First-principles data

compound & system & theory & remark & result \\
\hline
SiH$_2$I$_2$ on a Si(100)-(2×1) slab whose dimer atoms each carry one F & molecularly adsorbed at 0.85 per nm² & r2SCAN+rVV10 & at best metastable, as a reacted form is lower in r2SCAN+rVV10 & shortest adsorbate-surface Si(ads)···F(surf) contact (non-bonded) 3.01 Å; largest I-Si bond length change, adsorbed minus free molecule 0.026 Å; largest Si-H bond length change, adsorbed minus free molecule 0.003 Å \\
SiH3(NMe2) adsorbed on fluorinated rutile SnO2(110), with 4.7 terminal F and 4.7 bridging F per nm² & molecularly adsorbed at 0.78 per nm² & r2SCAN+rVV10 & the gap nearly closes, so it's sensitive to the cell and method; at best metastable, as a reacted form is lower in r2SCAN+rVV10 & shortest adsorbate-surface Si(ads)···F(surf) contact (non-bonded) 2.95 Å; largest Si-N bond length change, adsorbed minus free molecule 0.061 Å; largest Si-H bond length change, adsorbed minus free molecule -0.028 Å; largest C-N bond length change, adsorbed minus free molecule -0.015 Å \\
SiF$_2$ on fluorinated α-Al$_2$O$_3$(0001) with 15.3 bridging F/nm² & molecularly adsorbed at 0.73 per nm² & r2SCAN+rVV10 & - & shortest adsorbate-surface Si(ads)···F(surf) contact (non-bonded) 3.19 Å; largest Si-F bond length change, adsorbed minus free molecule 0.003 Å \\